DFT results

2H-MoS2 (P63/mmc), F on S's site next to interstitial H, 2H polytype, at the measured lattice, charge 0, atom: Mo with 1 H at 1.64 Å and 5 S at 2.38 to 2.39 Å, 1.6 Å from the defect by PBEsol ΔSCF on r2SCAN geometries (remark: such values missed their lab check, which had only other elements) -> Mo 3d XPS chemical shift relative to the defect-free host -0.52 eV
2H-WSe$_{2}$, Mo$_{\mathrm{W}}$–Vac$_{\mathrm{Se}}$ complex, 2H polytype, at the measured lattice, charge 0, atom: Mo with 5 Se at 2.49 to 2.53 Å and 2 W at 3.09 Å, part of the defect by PBEsol ΔSCF on r2SCAN geometries (remark: such values missed their lab check, which had only other elements) -> Mo 3d XPS chemical shift vs. Mo on the W site (q = 0) -0.01 eV
Mo(110)/a-Al$_{2}$O$_{3}$/Mo(110) (+6.2 O/nm²), Mo atom (bonded to 2 O at 2.06 to 2.23 Å and 7 Mo at 2.60 to 3.25 Å; 2.9 Å from the defect's centre; in the electrode's outer plane) at a Mo vacancy (0.3 Å outside the electrode's outer plane) in a stack by LAK ΔSCF on r2SCAN geometries (remark: atoms' shifts narrowly missed their lab check; one small model of the interface; the stack has a lower, rebuilt form) -> Mo 3d BE shift vs. the same atom without the defect -0.13 eV